When hcp nickel (+1.5% [0001]/[1$\bar{1}$00] shear strain) is calculated with GGA-PBEsol, the net magnetic moment is 0.7 μB per atom. In experiments on unstrained Ni (Fm-3m), the saturation moment per atom is 0.6 μB (bulk value).